Calculations on TmWC2 (Pnma, orthorhombic) with r²SCAN yield an avg. Bader vol. (Tm) of 12.6 Å3, an avg. Bader vol. (W) of 12.7 Å3 and an avg. Bader vol. (C) of 12.5 Å3.
With r²SCAN, we obtain for KNiAu3(CN)6 (P312, trigonal) a K/μ of 2.84, a speed of sound (longitudinal) of 3.44 km/s, a transverse elastic wave velocity vt of 1.69 km/s, a Debye velocity of 1.89 km/s, a Debye characteristic temperature of 214 K and a minimum lattice thermal conductivity of 0.55 W/m-K.